Calculated properties

| compound | space group | functional | formation energy [eV/atom] |
|---|---|---|---|
| ZnInGaSe₄ | I4̄, tetragonal | r2SCANh | -0.81 |